RbBiMgSe3 in P21/m, No. 11 / r2SCAN+rVV10 / ⟨q_Bader⟩(Rb): 0.82 e / ⟨q_Bader⟩(Bi): 1.15 e / ⟨q_Bader⟩(Mg): 1.64 e / ⟨q_Bader⟩(Se): -1.20 e
VW2B2 in P4/mbm, No. 127 / r2SCAN / ⟨q_Bader⟩(V): 0.97 e / ⟨q_Bader⟩(W): 0.61 e / ⟨q_Bader⟩(B): -1.09 e
EuNi2Cu3 in P6/mmm, No. 191 / r2SCAN / ⟨q_Bader⟩(Eu): 1.32 e / ⟨q_Bader⟩(Ni): -0.32 e / ⟨q_Bader⟩(Cu): -0.23 e
CsCdGaF6 in Imma, No. 74 / r2SCAN / ⟨q_Bader⟩(Cs): 0.95 e / ⟨q_Bader⟩(Cd): 1.52 e / ⟨q_Bader⟩(Ga): 2.21 e / ⟨q_Bader⟩(F): -0.78 e
RhPS4 in P-1, No. 2 / r2SCAN+rVV10 / ⟨q_Bader⟩(Rh): 0.61 e / ⟨q_Bader⟩(P): 1.60 e / ⟨q_Bader⟩(S): -0.55 e
Ba3Ag4Ga4 in Immm, No. 71 / r2SCAN / ⟨q_Bader⟩(Ba): 1.25 e / ⟨q_Bader⟩(Ag): -0.71 e / ⟨q_Bader⟩(Ga): -0.23 e
ScZnSi in Pnma, No. 62 / r2SCAN / ⟨q_Bader⟩(Sc): 1.48 e / ⟨q_Bader⟩(Zn): -0.24 e / ⟨q_Bader⟩(Si): -1.23 e
technetium dioxide (TcO2) in P21/c, No. 14 / r2SCAN / ⟨q_Bader⟩(Tc): 2.10 e / ⟨q_Bader⟩(O): -1.05 e
Sr2PtInO6 in P21/c / r2SCAN / ⟨q_Bader⟩(Sr): 1.63 e / ⟨q_Bader⟩(Pt): 1.80 e / ⟨q_Bader⟩(In): 1.99 e / ⟨q_Bader⟩(O): -1.17 e
Fe2Ni2Ga in R-3m, No. 166 / r2SCAN / ⟨q_Bader⟩(Fe): 0.26 e / ⟨q_Bader⟩(Ni): -0.34 e / ⟨q_Bader⟩(Ga): 0.17 e
NaAgRuF6 in P-31c, No. 163 / r2SCAN / ⟨q_Bader⟩(Na): 0.91 e / ⟨q_Bader⟩(Ag): 0.88 e / ⟨q_Bader⟩(Ru): 2.18 e / ⟨q_Bader⟩(F): -0.66 e
Cu14GaSi in Amm2, No. 38 / r2SCAN / ⟨q_Bader⟩(Cu): -0.02 e / ⟨q_Bader⟩(Ga): 0.26 e / ⟨q_Bader⟩(Si): -0.03 e